Simulation summary

## Co7Al3 in C2/m, (510) surface
r2SCAN meta-GGA results
surface energy per unit area: 2.26 J/m2

## tetragonal InCd₂CuSe₄ in No. 121, (101)-oriented surface
r2SCAN meta-GGA results
surface energy per unit area: 0.43 J/m2

## hexagonal GaRuHf in No. 189, (101̄0)-oriented surface
r2SCAN meta-GGA results
surface energy per unit area: 2.33 J/m2

## AlB2-type HfB2 in P6/mmm, (10-12) surface
r2SCAN meta-GGA results
surface energy per unit area: 3.64 J/m2

## hexagonal CdAg₄Sr in No. 187, (112̄0)-oriented surface
r2SCAN meta-GGA results
surface energy per unit area: 0.81 J/m2

## hexagonal Co₄MnTh in No. 187, (101̄1)-oriented surface
r2SCAN meta-GGA results
surface energy per unit area: 1.99 J/m2

## hexagonal CuNi₄La in No. 187, (101̄0)-oriented surface
r2SCAN meta-GGA results
surface energy per unit area: 1.72 J/m2

## double perovskite BiNdSr₂O₆, (010)-oriented surface
r2SCAN meta-GGA results
surface energy per unit area: 1.11 J/m2